lanthanum atom replacing molybdenum in a free-standing 2H-MoSe2 monolayer was studied in r2SCAN+rVV10 (remark: not checked against measurements), where its formation energy when neutral (from double-hcp La and bcc Mo) equals 1.19 eV.
Within DFT (PBEsol), the band of the Zr-O stretch of O bonded to Mo and three Zr (mixed with the Mo-O stretch of O bonded to Mo and three Zr; Zr-O stretch of O bonded to Mo and Zr; one mode per cell) at the reacting site after the step O-H* + MoO2Cl2 → O-MoO2Cl* + HCl on hydroxylated m-ZrO2(-111) (4.5 μ-OH per nm²) (1.3 nm² cell) (remark: the product may have lower forms) is found to have an average length of the stretching bonds of 2.206 Å.
Within PBEsol ΔSCF on r2SCAN+rVV10 geometries, a Ru atom (in O2Ru; bonded to 2 O, and to 3 Si of the surface) of reacted RuO4 (split into ORu (on Si) and 3 × O (on Si)) on NH2/H-terminated Si(100)-(2×1) (one of each per dimer, all NH2 on the same side of the dimer row) (coverage 0.85 per nm²) (remark: its lab check passed, but had no case like this; its calibration, in a metal, may not carry over; other products may be lower; less sure, as electrons probably drifted into a level that the hole pulls down; less sure for a transition metal in a compound) is found to have a binding energy E_b of the ruthenium 3d5/2 level with respect to the vacuum level of the surface without adsorbates (calibrated to one measured line) of 283.46 eV.
Within DFT (r2SCAN), a H interstitial defect adjacent to a substitutional Hf impurity at the Al site in 2H-AlN (charge 0, Cs symmetry, local vibrational mode: the 3rd highest of 3) is found to have a mode kinetic energy fraction on the defect H of 0.94 and an angle of the mode eigenvector to the crystallographic c axis at the defect's hydrogen atom of 14 deg.
The nitrogen recoil atom in Si3N4 (β-Si3N4 structure, on a threefold axis, bonded to 3 Si, 182-atom cell at 0 K, kicked about 3° off the line of one of its bonds, towards that neighbour, 3° from pointing at a bonded neighbour, 87° from the c axis, on a line that passes 0.1 Å from the Si atom 1.7 Å ahead) was studied in r2SCAN molecular dynamics, where its maximum kinetic energy of any atom other than the PKA at a recoil energy of 35.7 eV equals 23.3 eV, its maximum kinetic energy of any atom other than the PKA at a recoil energy of 42.8 eV equals 28.7 eV, its maximum kinetic energy of any atom other than the PKA at a recoil energy of 46.9 eV equals 31.9 eV, its maximum kinetic energy of any atom other than the PKA at a recoil energy of 51.4 eV equals 35.5 eV, its maximum kinetic energy of any atom other than the PKA at a recoil energy of 56.3 eV equals 39.3 eV and its maximum kinetic energy of any atom other than the PKA at a recoil energy of 61.6 eV equals 43.5 eV.
An O atom (neighbours Ga at 1.84 Å (which has 4 O), Ga at 1.87 Å (4 O), Zn at 1.99 Å (3 O); 3.4 Å from the defect) at an O vacancy (charge +1; the missing O was bonded to 2 Ga and 2 Zn; nearest metals Zn at 1.8 Å, Zn at 1.8 Å, Ga at 2.1 Å, Ga at 2.4 Å and Ga at 3.5 Å) in amorphous Ga-Zn-O with Ga:Zn = 2:1 was studied in LAK on r2SCAN geometries (remark: a learned potential made the glass; this form is never the stable one in HSE06), where its s-channel spin population in the atom's projector augmented-wave sphere equals 0.005 electrons and its on-site p spin magnetisation within the PAW radius equals 0.038 electrons.
Within r2SCAN+rVV10, the polar Pca2₁ phase of HfO2 with 6.25 cat.% Ba and compensating vacancies on 3.12% of O sites ((111) film at 0% biaxial strain, one quasi-random Hf30Ba2O62 cell, lowest unconstrained path found for polarization reversal in 32 formula units) is found to have a cell volume per cation at the saddle point of 33.64 Å^3 and a calculated energy band gap (at the transition state) of 4.47 eV.
Within RPBE//rev-vdW-DF2, (CH3)2NNH2(ads) → CH3N(CH2)NH2(ads) + H(ads) on Ir(111) with 1.9 nm⁻² of preadsorbed hexafluoroacetylacetonate (1.61 nm² cell, hfac: hexafluoroacetylacetonate) is found to have an E_a from the adsorbed reactant of 0.88 eV.
perovskite BaZrO3 with 2 Zr replaced by Sn in a supercell of 8 formula units (one quasi-random cell, stress-free, space group P4/mmm, pseudocubic axes a ≤ b ≤ c) was studied in r2SCAN+rVV10 (remark: this method missed its lab check; its symmetry isn't settled), where its frequency of the soft mode polarized along a equals 118 1/cm, its polar soft-mode frequency ω_SM along b equals 118 1/cm, its soft-mode frequency ω_s in the c direction equals 118 1/cm, its fraction of the a-axis ionic permittivity due to the soft mode equals 0.42, its fraction of the b-axis ionic permittivity due to the soft mode equals 0.42 and its relative contribution of the soft mode to the lattice dielectric constant along c equals 0.46.
an extra Cu atom in organosilicate glass (SiCOH) with two methyl groups to three Si (charge 0, mean over cells) was studied in PBEsol on r2SCAN geometries (remark: not checked against measurements; the glass is a bond-switching model; charge or spin leaves the guest in some cells; a lower path may be missing), where its activation barrier for moving 10 Å from the ground-state site equals 1.04 eV.
The reaction Cl(g) → Cl(surface) on clean In0.5Ga0.5As(110) surface after uptake of 5.5 Cl atoms/nm² (1.46 nm² cell) was studied in r2SCAN+rVV10 (remark: this method missed its lab check on metals; a rebuilt layer, which a real surface needn't reach; the alloy is an ordered stand-in), where its mean energy change of the reaction on going from zero to this coverage equals -3.27 eV.
An O atom (of a hydroxyl; neighbours Zn at 1.95 Å (which has 4 O), Zn at 2.07 Å (4 O), Zn at 2.17 Å (4 O); H at 1.011 Å; 1.01 Å from the defect) at interstitial H (charge +1; as a hydroxyl; nearest metals Zn at 2.3 Å, Zn at 2.4 Å, Zn at 2.8 Å, Zn at 2.8 Å and Zn at 2.8 Å) in amorphous In-Zn oxide (In:Zn = 1:5) (1 eV broadening, energy scale calibrated to ZnO's measured peak) was studied in r2SCAN with half a core hole (remark: not checked against measurements; a learned potential made the glass), where its oxygen K-edge photoabsorption cross section at peak 1 of 2 equals 1.04 Mb and its O K-edge XAS intensity at the top of peak 2 of 2 (as a cross section) equals 1.28 Mb.